Computed values

We ran HSE06 on KAg₂PS₄ [I4̄2m] and found that its calculated Eg^dir is 2.64 eV.